Simulation summary

r2SCAN meta-GGA gives Fe3NiP4 in Pm a volume per atom of 11.6 A^3/atom.

r2SCAN meta-GGA gives Ca2IrNiSb2 in Ibam, orthorhombic a heat of formation of -0.68 eV atom⁻¹.

r2SCAN meta-GGA gives Ca3Rh4Sb4 in Immm, orthorhombic a Ca-3d N(EF) per eV per Ca atom of 0.34, a Rh-4d N(EF) per eV per Rh atom of 0.88, a Sb-5s N(EF) per eV per Sb atom of 0.027 and a Sb-5p N(EF) per eV per Sb atom of 0.54.

r2SCAN meta-GGA predicts that CaP2Pd4Sn in P4/mmm, tetragonal has a heat of formation of -0.74 eV atom⁻¹.

r2SCAN meta-GGA predicts that Ni2Y3Zn9 in Immm, orthorhombic has a mean Bader basin volume V_Bader of Y of 15.7 Å^3, a mean Bader basin volume V_Bader of Ni of 15.9 Å^3 and a mean Bader basin volume V_Bader of Zn of 17.3 Å^3.

r2SCAN meta-GGA predicts that CuYZn in C2/m, monoclinic has a bare conduction-electron plasma energy Ep of 4.18 eV, a lowest of the three principal unscreened plasma energies of 3.31 eV, a lowest bulk plasmon energy of 12.90 eV, a quasi-static Q_LSPR (−ε1/ε2) at 633 nm of 0.59, an opaque-surface solar absorptance α_sol of 34 % and a luminous transmittance T_lum for a 10 nm thin film of 34 %.

r2SCAN meta-GGA predicts that Ba3C4Ir in C2/m, monoclinic has a Ba 5p electron count per atom (filled states) of 6.0, an occupied Ba 5p band centre relative to EF of -14.15 eV, an Ir 5d electron count per atom (filled states) of 8.2, an occupied Ir 5d band centre relative to EF of -2.43 eV, a C 2p electron count per atom (filled states) of 3.4 and an occupied C 2p band centre relative to EF of -4.80 eV.

r2SCAN meta-GGA predicts that In5Mg4Pd2 in P2/m, monoclinic has a 400–700 nm absorption cross section per volume of a sphere in water in the small-particle limit of 9.8 μm²/μm³ and a 700–1350 nm absorption cross section per volume of a sphere in water in the small-particle limit of 1.9 μm²/μm³.